DFT results

[DFT (r2SCAN)] Ba2Eu(BO3)2 (C2/m): G = 35 GPa, modulus of elasticity in tension = 92 GPa
[DFT (r2SCAN)] ScNbAl6 (P4/mmm): G = 87 GPa, modulus of elasticity in tension = 207 GPa
[DFT (r2SCAN)] FeRhO2(OH)2 (P21/c): G = 93 GPa, modulus of elasticity in tension = 240 GPa
[r2SCAN+rVV10] KTaN2 (Pna21): G = 31 GPa, modulus of elasticity in tension = 79 GPa